Calculated properties

Crystal  Space group  Case  Method  Remark  Result  observed
tetragonal CsKRb2I2Br2  I-4m2, no. 119  -  PBE  -  highest Γ-point phonon frequency of the simulation cell 110.1 1/cm; CsRb3I2Br2–CsK3I2Br2 mixing energy (I4/mmm endmembers as reference) 2.719 meV per atom  -
C40 TaGe2  -  (0001) surface, film thickness 4.5 Å  PBE  doubtful: it includes the strain energy of another functional's geometry  surface energy γ 1.51 J m⁻²  -
rhombohedral InAlPAs  R3m, no. 160  (11-20) surface, film thickness 12.4 Å  HSE06  -  computed min. direct gap 1.893 eV  -
rhombohedral Pb4Sn4S4TeSe3  R3m, no. 160  -  HSE06  doubtful: it includes the strain energy of another functional's geometry  PbSnSSe–PbSnSTe mixing energy (R3m endmembers as reference) 4.798 meV per atom  -
orthorhombic HgZnSSe  Pmm2, no. 25  Cl-for-Se substitution, site fraction 1/8  WC  doubtful: it includes the strain energy of another functional's geometry  substitutional energy 0.16 eV  -
monoclinic KYAl8  C2/m, no. 12  (010) surface, film thickness 4.3 Å  LDA  -  DOS within ~0.2 eV of EF 0.595 states/eV per atom  -
L10 AuCu  P4/mmm, no. 123  (110) surface, film thickness 8.0 Å  PBEsol  -  WF 5.04 eV  -
trigonal Si2CGe  P3m1, no. 156  neutral missing Si atom (site 5 of 6), 36-atom simulation cell  LDA  -  DOS within ~0.4 eV of EF 0.254 states/eV per atom  -
Mg3Zn2O5  C2/m  (100) surface, 17.3 Å film  rigid-ion Morse (force field)  -  surface energy γ 2.77 J m⁻²  -
Cu3In2AlO6  C2/m  -  PBEsol  -  shortest interatomic distance 1.800 Å  -
monoclinic Cd4ZnTe5  Cm, no. 8  neutral missing Te atom (site 1 of 5), 30-atom supercell, elemental reference states  PBEsol  -  formation enthalpy 2.46 eV  -
Mg  Fm-3m  Ga substituting for Mg, 1 in 27  r2SCAN  -  substitutional energy -0.26 eV  -
Sc3InAlGaN6  Cm  -  PBEsol  -  V/N 10.6 Å3/atom  -
hexagonal Ta2NbN3  P-6, no. 174  S-for-N substitution, site fraction 1/18  r2SCAN  doubtful: it includes the strain energy of another functional's geometry  substitutional energy 3.59 eV  -
trigonal TlAlPAs  P3m1, no. 156  (11-20) surface, film thickness 10.3 Å  PBE+D3  -  VBM depth below vacuum 4.98 eV  -
B2 PdCu  -  neutral antisite Pd on the Cu sublattice, 32-atom supercell, Cu-rich conditions  PBE  -  formation enthalpy 0.80 eV  -
In5GaTe6  -  ultrathin sheet  HSE03  -  VBM depth below vacuum 5.72 eV  -
rhombohedral SnGeSeTe  R3m, no. 160  (11-20) surface, film thickness 8.3 Å  PBEsol  -  surface energy γ 0.33 J m⁻²  -
Ga2AlNP2  P3m1  -  MACE-MPA-0 (machine-learned potential)  -  E_form -0.33 eV per atom  -
rock-salt BaSe  Fm-3m, no. 225  (001) surface, film thickness 16.4 Å  HSE06+D3(BJ)  -  computed electronic band gap 2.66 eV  bulk BaSe (Fm-3m): band gap = 3.7 eV
In5As3Sb2  Cm  -  PBE  -  V/N 32.3 Å3/atom  -
tetragonal FeCo3PtNi3  P-4m2, no. 115  -  PBE  -  magnetic moment per atom 1.23 μB/atom  -
ThTe2I2  C2/m  -  r2SCAN+rVV10  -  computed min. direct gap 1.079 eV  -
rhombohedral GeSi7  R3m, no. 160  neutral interstitial Li atom, 32-atom supercell, Si-rich conditions  rev-vdW-DF2  doubtful: it includes the strain energy of another functional's geometry  formation enthalpy 0.39 eV  -